We ran r²SCAN on monoclinic YBiO2Se (P21/m, No. 11) and found that its elastic modulus c46 is -19.1 GPa.

When triclinic Na4HfO4 (P-1, No. 2) is calculated with r²SCAN, the EFG tensor eigenvalue V_zz for Hf is -16.5 ×10²¹ V/m², the electric field gradient asymmetry η at the hafnium nucleus is 0.28, the Hf quadrupolar coupling constant C_Q (absolute value) is 1342 MHz and the highest Hf NQR frequency is 285 MHz.

When orthorhombic PdPtAu4 (Amm2, No. 38) is calculated with r²SCAN, the ρλ product along the least favorable axis is 13.2 ×10⁻¹⁶ Ω m².

When rhombohedral BaSiF (R-3m, No. 166) is calculated with r²SCAN, the modulus of rigidity is 32.3 GPa, the Young's modulus is 81.3 GPa, the Poisson coefficient is 0.26, the calculated density is 4.43 g/cm³, the hydrostatic bulk modulus is 56.0 GPa and the universal elastic anisotropy index is 0.45.

When tetragonal beryllium chloride (I41/acd, No. 142) is calculated with r²SCAN, the average Be Bader charge is 1.72 e and the average Cl Bader charge is -0.86 e.

We ran r²SCAN on Mg3Pt12Ge (P4/mmm) and found that its EFG tensor eigenvalue V_zz for Ge is 0.52 ×10²¹ V/m², its electric field gradient asymmetry η at the germanium nucleus is 0.00, its Ge quadrupolar coupling constant C_Q (absolute value) is 2.48 MHz and its highest Ge NQR frequency is 0.413 MHz.

When trigonal SrLa2Mn3O9 (P-3c1, No. 165) is calculated with HSE, the calculated single-spin-channel band gap is 4.64 eV.

When triclinic C28H22CuN4O6 (P-1, No. 2) is calculated with r²SCAN+rVV10, the convex hull distance ΔE_hull is 240 meV per atom, the crystal binding energy relative to isolated atoms is 5.21 eV atom⁻¹ and the calculated density is 1.63 g/cm³.